compound, system, theory, remark, "energy of removal at the most favourable site found, using surface ligands where any are needed [eV]"
"Si0.5Ge0.5(100)-(2×1), with one H on each dimer atom, after replacing 6.5 H per nm² by F", "removal of one surface atom as GeF4(g), 1.23 nm² cell", HSE06//r²SCAN+rVV10, "not checked against measurements; a rebuilt layer, which a real surface needn't reach; an upper bound; one random arrangement of the alloy", 5.62
pristine MgO(100) after adsorption of 17.0 HF/nm², "removal of one surface atom as MgF2(g), cell area 1.41 nm²", rev-vdW-DF2//r²SCAN+rVV10, "not checked against measurements; a rebuilt layer, which a real surface needn't reach; an upper bound", 3.44